Simulation summary

Compound & Case & Theory & Remark & Bond length Cl-Ti [Å] & Height above the adsorbate-free surface's top heavy atom [Å] \\
\hline
bare Ag(111) & Cl atom (in Cl3Ti; bonded to Ti; one of 3 alike) of the adsorbed product of the step TiCl4 → TiCl3* + Cl*, coverage 0.87 per nm² & r²SCAN+rVV10 & the product may have lower forms & 2.21 & 3.0 \\